At the PET-OMat-S (machine-learned potential) level, NiAl3Rh4Mo8 in I4/mmm shows an average volume per atom of 14.8 Å³/atom.
According to r²SCAN, the neutral Cs vacancy (site 4 of 4) in FeCs4O3 in P-1 (simulation box of 32 atoms) has a net spin magnetic moment per cell of 15 Bohr magnetons and a maximum local spin moment of 3.285 Bohr magnetons.
At the r²SCAN level, the neutral Mg vacancy in rubidium magnesium chloride in P6_3/mmc (simulation box of 40 atoms) shows a net spin magnetic moment per cell of 1.901 Bohr magnetons and a maximum local spin moment of 0.272 Bohr magnetons.
According to r²SCAN, Mn2SrF6(010) surface in C2/m (6.1 Å thin film) (remark: not the ground state) has a maximum local spin moment of 4.430 Bohr magnetons.
According to PBEsol+DMFT, CuMoTi2 in Fm-3m has a long-time d-shell moment in the paramagnet (maximum over sites) of 0.080 Bohr magnetons, a largest instantaneous d-electron local moment of 1.705 Bohr magnetons and an effective mass enhancement of 1.134.
According to LDA, the neutral Se vacancy (site 2 of 3) in Pb7Se3Te4 in Cm (relative to the pure elements, supercell of 42 atoms) (remark: doubtful: it includes the strain energy of another functional's geometry) has a formation energy of 2.51 eV.
According to RPA@r2SCAN, CdAlPd6 in P4/mmm (remark: doubtful: the cell and its end members may not have kept one structure) has an alloy formation enthalpy from the Pm-3m parent compounds Pd3Cd and Pd3Al of 6.609 meV atom⁻¹.
According to GGA-PBEsol, Zr5C2N3(110) surface in I4/mmm (9.2 Å thin film) has a density of electronic states g(E) within roughly 0.2 eV on either side of the Fermi level of 0.220 states/eV per atom.
At the HSE06 level, S substituting for Br (4-fold site) in TlSnBr3 in Cmcm (1 in 18) (remark: doubtful: it includes the strain energy of another functional's geometry) shows an energy of substitution of 1.68 eV.
According to GGA-PBEsol, the neutral Cu interstitial in In5N2PAs2 in Cm (simulation box of 30 atoms) has a density of electronic states g(E) within roughly 0.4 eV on either side of the Fermi level of 0.126 states/eV per atom.
At the HSE06 level, a neutral Zn-on-Ag antisite (next to 12 Ag, 1 Ca and 1 Zn) in CaAg11Zn in P-1 (26-atom cell) shows a density of electronic states g(E) within roughly 0.4 eV on either side of the Fermi level of 0.278 states/eV per atom.
At the GGA-PBEsol level, a (110)-oriented film of GaPdBa (slab thickness of about 10 Å, indexed in the ordered cell, Ba atoms nearest the surface replaced with Sr) shows a density of electronic states g(E) within roughly 0.2 eV on either side of the Fermi level of 0.622 states/eV per atom.
At the r²SCAN level, CuAuSrGe2 in I-4m2 shows a cell parameter a of 4.376 Å and a c of 10.43 Å.
At the SevenNet-l3i5 (machine-learned potential) level, Mn2PtNi5La4Si8 in I-42m shows an average volume per atom of 16.5 Å³/atom.
At the r2SCAN+rVV10 level, PdCo2Fe3(101) surface in P4/mmm (10.4 Å thin film) shows a density of electronic states g(E) within roughly 0.2 eV on either side of the Fermi level of 0.485 states/eV per atom, a spin polarisation in the vicinity of the Fermi level of -47.93 % and a maximum local spin moment of 3.202 Bohr magnetons.
At the LDA level, a Bi substitutional on S in a sheet of tantalum disulfide (1/24 substitution) (remark: doubtful) shows a vacuum work function of 5.23 eV.
According to r²SCAN, a neutral Te vacancy (site 3 of 5) in Sn2Ge4SeTe5 in P1 (24-atom cell, from the pure elements) (remark: doubtful: it includes the strain energy of another functional's geometry) has a formation energy of 1.79 eV.
At the PET-MAD-S 1.6 (machine-learned potential) level, a neutral Mo-on-W antisite in Mo5W2Ta in I4/mmm (relative to the pure elements, supercell of 32 atoms) shows a formation energy of 0.02 eV.
At the GGA-PBEsol level, a Ge substitutional on Co in GaCoMn2 in F-43m (1/8 substitution) (remark: doubtful) shows a density of electronic states g(E) within roughly 0.4 eV on either side of the Fermi level of 0.715 states/eV per atom, a spin polarisation in the vicinity of the Fermi level of 30.66 %, a net spin magnetic moment per cell of 15.88 Bohr magnetons and a maximum local spin moment of 2.638 Bohr magnetons.
At the PBEsol+DMFT level, a Sn substitutional on Nb (site 2 of 2) in VNbN2 in P-6m2 (1/12 substitution) shows a long-time d-shell moment in the paramagnet (maximum over sites) of 0.175 Bohr magnetons and a largest instantaneous d-electron local moment of 1.705 Bohr magnetons.
At the PBEsol+D3(BJ) level, Ag4Au5Ge(101) surface in P4/mmm (11.4 Å thin film) shows a vacuum work function of 4.73 eV.
According to r²SCAN, a neutral Au interstitial in YAu2Si2 in I4/mmm (25-atom cell) has a maximum displacement of a host atom from its unrelaxed position of 0.561 Å.
According to vdW-DF2, a two-dimensional structure of BiSbS3 in C2/m (1 monolayer) has an E_vac − E_VBM of 6.74 eV.
According to r²SCAN, a (010)-oriented film of BiPd4Pt (slab thickness of about 8 Å, indexed in the ordered cell, Pd atoms nearest the surface replaced with Au) has a vacuum work function of 5.07 eV.
At the rVV10 level, a two-dimensional structure of AgNb2F12 in P-1 (1 monolayer) shows a vacuum work function of 8.68 eV.
According to optB86b-vdW, a neutral Br vacancy (site 1 of 4) in PBr5 in Pbcm (48-atom cell, Br-rich) (remark: doubtful: it includes the strain energy of another functional's geometry) has a formation energy of 1.84 eV.
At the r2SCAN-L level, a Pt substitutional on Ni (site 1 of 2) in orthorhombic dinickel silicide (1/16 substitution) shows a density of electronic states g(E) within roughly 0.4 eV on either side of the Fermi level of 0.400 states/eV per atom.
At the GGA-PBEsol level, Ni2PtCoSi5(11-20) surface in P3m1 (7.5 Å thin film) shows a vacuum work function of 4.89 eV.
At the r²SCAN level, a (11-20)-oriented film of PtCsF6 (roughly 8 angstroms thick, using the ordered phase's crystallographic axes) shows a density of electronic states g(E) within roughly 0.2 eV on either side of the Fermi level of 1.792 states/eV per atom.
At the r²SCAN level, Hf4SiC2 in P2_1/m shows a density of electronic states g(E) within roughly 0.4 eV on either side of the Fermi level of 0.365 states/eV per atom.
According to HSE06, Cu4P4As7N in P1 (remark: doubtful: it includes the strain energy of another functional's geometry) has an alloy formation enthalpy from the I-42d parent compounds CuPN2 and CuPAs2 of 104.8 meV atom⁻¹.
According to GGA-PBEsol, a W substitutional on vanadium in CoV3 in Pm-3n (1/24 substitution) has an energy of substitution of 0.44 eV.